MN15-L gives Ti2CoRuSi2 in R3m a calculated band gap Eg of 0.0 eV.